{"compound": "InS", "space_group": "P63/mmc", "system": "sheet, 3 layers", "method": "LDA", "ionization energy [eV]": 6.11}